Zn2(TeO3)Cl2 in Pccn
functional: r²SCAN+rVV10
E$_{hull}$: 0.0 meV atom⁻¹
cohesive energy of the solid: 3.54 eV/atom
density: 4.14 g/cc
formation enthalpy with spin-orbit coupling: -1.403 eV/atom

Li2AgSbBr6 in R3
functional: r²SCAN+rVV10
E$_{hull}$: 21 meV atom⁻¹
cohesive energy of the solid: 2.84 eV/atom
density: 4.56 g/cc
formation enthalpy with spin-orbit coupling: -1.019 eV/atom